GaSb (#123) / PBE / density of electronic states g(E) within roughly 0.2 eV on either side of the Fermi level 0.469 states/eV per atom / average v_F 10.04 10⁵ m/s